gas-phase dissociative electron attachment e⁻ + ZnH(SMe) → ZnH⁻ + SMe by PBE0-D3(BJ)//ωB97X-D3(BJ) (remark: not checked against measurements) → thermodynamic threshold energy at 0 K 2.50 eV
tetragonal (P42/nmc) ZrO2:La with La at a cation-site fraction of 6.25% and compensating V_O at an O-site fraction of 1.56%, relaxed lattice parameters and positions (zero stress), one Zr30La2O63 SQS, no configurational averaging by r²SCAN+rVV10 → density (ρ) 6.098 g/cm3, effective polar phonon frequency 187 1/cm
gas-phase reaction MoHBr4 → MoBr3 + HBr by ωB97M(2)//PBE0-D3(BJ) (remark: not checked against measurements) → ΔrH(298 K) 64.7 kJ/mol
zinc blende GaN co-doped with 4.17% Zn and 2.08% Nb on the cation sites, relaxed lattice parameters and positions (zero stress), one Ga45Zn2NbN48 SQS, no configurational averaging by LDA (remark: not checked against measurements) → lattice constant a 4.468 angstrom
AuAl (P21/m, #11), O substituting for Au in an off-center position, 2e Au sublattice, 1st-neighbour Al at 2.59 Å, β = 92° by RPBE + defect scattering theory (remark: not checked against measurements) → direction-averaged residual resistivity per atomic percent in the dilute limit 18.0 μΩ cm per at.%
isolated neutral Sc–Ta atom pair, lowest-energy state found, with respect to the isolated atoms by scalar-relativistic CCSD(T) (remark: not checked against measurements) → energy relative to the separated atoms at R = 0.9 Å 219.6 eV
Si(111) surface capped with one H per outermost atom and then modified by adding HCl at an areal density of 0.9 nm⁻², recoil ejection of Cl from the surface, T = 0 K, cell area A = 1.15 nm², outward recoil ⊥ surface, Cl bound to 1 surface Si, height −0.15 Å relative to the topmost atom by r2SCAN (remark: Bader's method divides the host's own bonds unreliably) → average QTAIM charge of the Si atoms directly bonded to it before the impulse 0.60 e
elementary step CH3CH* + * → CH3C* + H* on C54-TiSi2(111) with Si termination by harmonic transition-state theory on optB88-vdW//rev-vdW-DF2 (remark: the same calculation in rev-vdW-DF2 missed its lab check on barriers) → lg(k_fwd/s⁻¹) at 200 °C 7.6, lg(k_fwd/s⁻¹) at 300 °C 8.6, lg(k_fwd/s⁻¹) at 400 °C 9.3, common logarithm of the rate constant of the back reaction in s⁻¹ per site, at 300 °C and unit coverages 8.5
Ru(0001), with a quarter layer of O in hcp hollows (2×2), surface Ru atom (bonded to 9 Ru, and to 2 O of the adsorbate; 1.1 Å below the adsorbate-free surface's top heavy atom) beside reacted O2 (split into 2 × O (on Ru)), coverage 0.99 per nm² by r²SCAN ΔSCF on r²SCAN+rVV10 geometries (remark: other products may be lower) → Ru 3d5/2 core-level binding energy relative to E_F (calibrated against one experimental peak) 280.12 eV, Ru 3d5/2 relative binding energy (substrate line set to zero) 0.13 eV, ΔBE_initial(Ru 3d5/2) vs. substrate peak 0.26 eV, Ru 3d5/2 XPS shift due to final-state effects, measured from the substrate's own peak -0.13 eV
the gas-phase reaction NiMe2(tmeda) → NiMe(tmeda) + Me, tmeda: tetramethylethylenediamine by a collision-limit estimate on ωB97M(2)//PBE0-D3(BJ) (remark: not checked against measurements; far from the other functionals) → log10 of an upper bound on the high-pressure rate constant in s⁻¹ at 200 °C -7.8, log10 of an upper bound on the high-pressure rate constant in s⁻¹ at 300 °C -3.0, log10 of an upper bound on the high-pressure rate constant in s⁻¹ at 400 °C 0.4
wurtzite GaN containing 16.7 at.% lanthanum relative to total cations, (0001) growth plane, +2% biaxial strain, one quasi-random Ga40La8N48 simulation cell, free of domain walls by r²SCAN+rVV10 (remark: this method missed its lab check) → d33,f along the film normal 4.29 pm/V
gaseous IrClBr3, name: tribromochloroiridium by ωB97X-D3(BJ) (remark: a ground state's spin is unsure) → zero point energy (ZPE) 0.098 eV, lowest vibrational frequency in the harmonic approximation 40 1/cm, highest ν_harm 399 1/cm